Calculated properties

## Ta₃Nb₄Fe [No. 123], niobium-site vanadium (14-fold site), 1 in every 16 substituted
r2SCAN results
remark: doubtful: it includes the strain energy of another functional's geometry
substitutional energy: 0.1 eV

## wolframite InNbO₄, niobium-site lutetium (Lu_Nb), 1 in every 4 substituted
PBEsol results
substitutional energy: 3.4 eV